DFT results

| Compound | System | Functional | Remark | Result |
|---|---|---|---|---|
| clean Si(100)-p(2×2) with buckled dimers | C atom (bonded to 3 H and Al; one of 2 alike) of intact adsorbed AlMe2(OiPr), adsorption density 0.85 nm⁻² | r²SCAN on r²SCAN+rVV10 geometries | at best metastable, as a reacted form is lower | ground-state q_Bader(C) -0.71 e; Bader charge of C with the core hole (hole charge included) -1.36 e; number of electrons gained by the adsorbate on core-hole formation from Bader analysis, which overestimates the charge transfer 0.18 |
| clean Ru(0001) | C atom (in C9H9O3Ru; bonded to 2 H and C, and to Ru of the surface) of the adsorbed product of the step Ru(dmbd)(CO)3 → C9H9O3Ru* + H* (Ru(dmbd)(CO)3 dissociates at a C-H bond of one of the diene's methyls; dmbd = 2,3-dimethylbutadiene), adsorption density 0.99 nm⁻² | r²SCAN on r²SCAN+rVV10 geometries | the product may have lower forms | ground-state q_Bader(C) -0.13 e; Bader charge of C with the core hole (hole charge included) -1.14 e; number of electrons gained by the adsorbate on core-hole formation from Bader analysis, which overestimates the charge transfer 0.73 |
| α-cristobalite SiO₂(101) surface with 4.9 single silanol groups per nm² | C atom (in C6H20HfN3O3Zr; bonded to 3 H and N; one of 6 alike) of the adsorbed product of the step Hf-O-H* + Zr(NMe2)4 → Hf-O-Zr(NMe2)3* + HNMe2 (earlier: HfCl4 binds at O-H and loses Cl as HCl, then H2O replaces the grafted group's Cl with OH, releasing HCl (three times)), adsorption density 0.61 nm⁻² | r²SCAN on r²SCAN+rVV10 geometries | the product may have lower forms | ground-state q_Bader(C) 0.36 e; Bader charge of C with the core hole (hole charge included) -0.74 e; number of electrons gained by the adsorbate on core-hole formation from Bader analysis, which overestimates the charge transfer 0.08; initial-state ΔBE(C 1s) range across like atoms (max − min) 0.44 eV |
| hydroxylated m-HfO₂(-111) slab with 2.3 singly coordinated and 2.3 bridge-bonded OH groups per nm² of surface | C atom (bonded to H and 3 F) of intact adsorbed CHF3, adsorption density 0.76 nm⁻² | r²SCAN on r²SCAN+rVV10 geometries | - | ground-state q_Bader(C) 1.77 e |